First-principles data

Compound	Space group	System	Method	Remark	Result
SiH3(NMe2) adsorbed on bare cubic TaN(100), distorted	-	0.65 intact molecules per nm²	r²SCAN+rVV10	the thin slab distorts; the surface is metastable, as it has a lower form	net Bader charge of the adsorbate 0.18 e; work function shift upon adsorption -0.30 eV
aluminium arsenide	-	interstitial O (O_i)	DD-RSH-CAM	a further charge may be stable; a lower state may be missing; this method missed its lab check	highest stable defect charge state 0.00 e; minimum stable charge state -2 e
Nb(CO)4 adsorbed on Si-terminated NbSi2(10-12)	-	-	optB88-vdW//rev-vdW-DF2	the same calculation in rev-vdW-DF2 missed its lab check; the surface itself rearranges	formation energy relative to Nb(s), CH4(g), H2O(g) and H2(g) 5.29 eV
N2(ads) on CoSi2(111) with Si termination	-	-	RPBE//rev-vdW-DF2	the same calculation in rev-vdW-DF2 missed its lab check	E_ads (negative if bound) 0.04 eV; energy of formation from NH3(g) and H2(g) 1.65 eV
gas-phase dissociation CH2tBu → tBu + CH2	-	parent molecule: neopentyl radical	CCSD(T)//ωB97X-D3(BJ)	not checked against measurements	bond dissociation energy D_0 4.06 eV
low-density amorphous InGaZnO4 (4.75 g/cm³)	-	O atom (bonded to 2 In and 1 Ga; 3.75 Å from the defect) at interstitial H (charge +1; as a hydroxyl; nearest metals In at 2.5 Å, In at 2.5 Å, Zn at 2.6 Å, In at 2.7 Å and In at 2.7 Å)	r2SCAN meta-GGA	such values missed their lab check; a learned potential made the glass	electric quadrupole coupling constant C_Q of the O-17 nucleus 4.85 MHz; EFG asymmetry parameter η 0.34
β-trisilicon tetranitride	-	complex formed by interstitial O and a P-on-Si substitution (O_i–P_Si), charge 0, spin 1/2, about Cs symmetry, nucleus: N with 3 Si at 1.74 to 1.75 Å, 2.8 Å from the atom with the most spin, mean of 2 alike	r²SCAN on HSE06 geometries	-	¹⁴N nuclear quadrupole coupling constant -1.79 MHz; net unpaired spin inside the atomic Voronoi polyhedron 0.071 electrons
amorphous Al2O3 with 7.2 OH per nm²	-	full inhibitor layer of 2,2,6,6-tetramethyl-3,5-heptanedione (enol) (bound by Hthd + OH* → C11H19O2* + H2O), 1.11 nm² cell, 1.8 molecules per nm²	r²SCAN+rVV10	one patch of a glass that a learned potential made; the slab has a lower form	maximum pinhole diameter after loss of the most weakly bound molecule 5.0 Å; van der Waals surface coverage 0.93; diameter of the largest opening between the molecules 1.2 Å; mean molecular height above the surface, measured to the topmost atom 5.3 Å
Mo(110), with half a layer of O in threefold hollows (2×1)	-	O atom (bonded to C, and to 2 Mo of the surface) of intact adsorbed RuCpEt(CO)2, coverage 0.89 per nm²	PBEsol ΔSCF on r²SCAN+rVV10 geometries	not checked against measurements	core-level O 1s binding-energy shift (relative to O bonded to C in gaseous RuCpEt(CO)2, after adding the adsorbate-free surface's work function) -1.83 eV
Mg/Zr co-substituted wurtzite-type AlN with cation fractions x_Mg = 12.5% and x_Zr = 12.5% and the dopants segregated into completely filled [0001] columns	-	fully relaxed Al36Mg6Zr6N48 supercell	r²SCAN+rVV10	-	V per cation 22.32 Å^3; unit-cell c/a ratio 1.559; mean internal coordinate u 0.3914
monoclinic (P21/c) HfO2 with La on 3.12% and Sc on 3.12% of cation sites and compensating vacancies on 1.56% of O sites	-	0 GPa, Hf30LaScO63 quasirandom supercell, single configuration	DFT (PBEsol)	not checked against measurements	ε∞ (mean) 4.94
a-In–Ga–Zn–O with cation ratio In:Ga:Zn = 1:4:1	-	O atom (neighbours Ga at 1.87 Å (which has 4 O), Ga at 2.04 Å (6 O), In at 2.08 Å (5 O)), pristine, quenched model 2	LAK ΔSCF on r²SCAN geometries	not checked against measurements; a learned potential made the glass	EB(O 1s) − ⟨EB(O 1s, defect-free film)⟩ -0.18 eV
the aqueous cleavage of the Ti-N bond of Ti(NH2)3-NHTi(NH2)3 (a cluster model of a nitrogen-rich nitride of Ti) by H3PO4	-	3 further explicit waters, etchant at 1 mol/L, a path on which the metal first binds the new group	ωB97M-V/SMD//B3LYP-D4	this method missed its lab check; no saddle was found, so a constrained structure stands in for it; includes the metal's uptake of water; the metal may hold too few waters; forms with a further bridge, which can be much lower, were left out	electronic energy of TS2 (Ti-N bond cleavage) relative to the separated reactants -509.1 kJ mol⁻¹
bare MgO(100) surface	-	O atom (bonded to H and C, and to Mg of the surface; donating an H bond to O) of intact adsorbed EtOH, coverage 0.71 × 10¹⁴ cm⁻²	HSE06 ΔSCF on r²SCAN+rVV10 geometries	not checked against measurements	core-level O 1s binding-energy shift (relative to O bonded to H and C in gaseous EtOH) -1.47 eV
platinum monosilicide	Pnma	interstitial F (F_i)	r2SCAN meta-GGA	not checked against measurements; the crystal distorts easily, so it may depend on the cell; a host atom left its site as it relaxed	relative formation energy of F (most stable site = 0) under extreme Pt-rich conditions, at which a native defect forms at no energy cost 1.17 eV; relative formation energy of F (most stable site = 0) under extreme Si-rich conditions, at which a native defect forms at no energy cost 1.71 eV; formation energy relative to the most stable F site, at the midpoint of the chemical potential range 1.43 eV
gas-phase reaction CH3CH(CH3)OH → CH3CHCH2 + H2O	-	-	rev-vdW-DF2//PBE0-D3(BJ)	the same calculation in ωB97M-V missed its lab check on main-group barriers	ΔH‡_298 (single step) 229.7 kJ mol⁻¹